Calculated properties

* zinc-blende aluminium arsenide (F-43m), Ti replacing Al (Ti_Al), charge +1, no free-carrier scattering, 1e20 defects/cm³: r2SCAN + T-matrix and Boltzmann transport (remark: this method missed its lab check on dopants that give free carriers; the defect's scattering is probably a little low) lattice thermal conductivity at 300 K with a boundary scattering length of 20 nm 7.44 W/m-K, lattice thermal conductivity at 300 K with a boundary scattering length of 100 nm 16.3 W/m-K, lattice thermal conductivity at 300 K with a boundary scattering length of 1000 nm 30.4 W/m-K
* AlF adsorbed on the Al/Ir-terminated IrAl(110) surface: rev-vdW-DF2 (remark: this method missed its lab check) adsorption energy E_ads (negative = bound) -3.17 eV, E_form (ref. Al(s), HF(g), H2(g)) -3.12 eV
* Ta (tantalum metal) (Im-3m), in shear on (110) along [1-10], other stresses relaxed: r2SCAN ε⊥ (normal to the slip plane) at shear strain γ = 1.4% 0.0 %, ε⊥ (normal to the slip plane) at shear strain γ = 3.5% 0.0 %, ε⊥ (normal to the slip plane) at shear strain γ = 7% 0.1 %, ε⊥ (normal to the slip plane) at shear strain γ = 8.8% 0.1 %, ε⊥ (normal to the slip plane) at shear strain γ = 9.6% 0.1 %, ε⊥ (normal to the slip plane) at shear strain γ = 10.5% 0.0 %
* SiFI3 surface species on a Mo3Si(110) slab with silicon termination: rev-vdW-DF2 (remark: this method missed its lab check on binding energies; some starts fell apart, so it may be short-lived) harmonic Gibbs free energy of adsorption at 10 Pa and 200 °C -1.00 eV, harmonic Gibbs free energy of adsorption at 10 Pa and 300 °C -0.73 eV, harmonic Gibbs free energy of adsorption at 10 Pa and 400 °C -0.46 eV
* gas-phase formation of Nb(HCOO)Cl4 and HCl from NbCl5 and HCOOH by protonolysis: PBE0-D3(BJ)//ωB97X-D3(BJ) (remark: the same calculation in ωB97M-V missed its lab check on transition metals' reaction enthalpies) enthalpy of reaction at 298 K -5.3 kJ/mol
* free-standing HfO2 slab (parent phase: antipolar orthorhombic Pbca, orientation: (100), cation layers: 5), indexed on a 10.0 × 5.2 × 5.0 Å cell, bare: one-shot HSE06 on r2SCAN+rVV10 orbitals and geometries (remark: not checked against measurements; the k-mesh can miss a band edge) electron affinity χ referenced to the bulk CBM on the side with the higher vacuum level 2.55 eV, electron affinity χ of the lower-E_vac face, referenced to the bulk conduction band minimum 2.31 eV
* an isolated pair of neutral Mn and Sb atoms, lowest electronic state found, relative to the separate atoms: scalar-relativistic MP2 (remark: not checked against measurements) energy relative to the separated atoms at R = 2.4 Å -0.063 eV
* beta-trisilicon tetranitride (P63/m), Zn replacing Si (Zn_Si), charge 0, spin 1, about Cs symmetry, nucleus: Si with 4 N at 1.72 to 1.73 Å, 4.1 Å from the atom with the most spin, mean of 2 alike: HSE06 (remark: the isotropic part lacks core polarization) ²⁹Si Fermi contact term 13.6 MHz, axial component b of the ²⁹Si hyperfine tensor (A∥ = a + 2b) 0.18 MHz
* SiHF3(ads) → SiHF2(ads) + F(ads) on the Mo(110) surface: harmonic transition-state theory on RPBE//rev-vdW-DF2 (remark: the path may rise further; it probably has a faster way to split; only an estimate, as no saddle converged) log10 of the backward rate constant in site⁻¹ s⁻¹ at 300 °C and unit coverages 5.5, log10 of the reaction probability per gas-surface collision at 300 °C -4.4
* reaction Al(CH3CH(CH2)CH3)3* → Al(CH3CH(CH2)CH3)2* + CH3CH(CH2)CH3* on Al-terminated γ-TiAl(110): harmonic transition-state theory on rev-vdW-DF2 (remark: this method missed its lab check on barriers) decadic logarithm of the forward rate coefficient in s⁻¹ at 200 °C 12.8, decadic logarithm of the forward rate coefficient in s⁻¹ at 300 °C 12.9, decadic logarithm of the forward rate coefficient in s⁻¹ at 400 °C 12.9, log10 of the backward rate constant in site⁻¹ s⁻¹ at 300 °C and unit coverages 8.0, log10 of the reaction probability per gas-surface collision at 300 °C 0.0
* amorphous InGaZnO_x (In/Ga/Zn molar ratio 1/3/2), H atom (neighbours Ga at 1.62 Å (which has 3 O), Ga at 1.84 Å (3 O); nearest O at 2.83 and 2.90 Å) at an O vacancy holding one H (charge 0; as H on metal; the missing O was bonded to 2 Ga and 1 Zn; nearest metals Ga at 1.8 Å, Ga at 1.9 Å, Zn at 2.6 Å, Ga at 3.5 Å and Zn at 3.6 Å): r2SCAN (remark: a learned potential made the glass; this form is never the stable one in HSE06) l = 0 component of the spin population in the atom's PAW augmentation sphere 0.003 electrons
* amorphous InGaZnO_x (In/Ga/Zn molar ratio 1/4/1), Ga atom (bonded to 5 O; 2.78 Å from the defect) at an O vacancy holding two H (charge 0; as two H on metals; the missing O was bonded to 3 Ga; nearest metals Ga at 1.8 Å, Ga at 2.0 Å, Ga at 2.4 Å, Ga at 2.8 Å and Zn at 3.2 Å): LAK on r2SCAN geometries (remark: such values missed their lab check; a learned potential made the glass; the sign means little, as η is near 1) nuclear quadrupole coupling constant C_Q of ⁷¹Ga 9.4 MHz